ordered MgSn0.5Si0.5P2 (space group No. 82)
functional: SevenNet-0 (machine-learned potential)
volume per atom: 23.4 Å^3/atom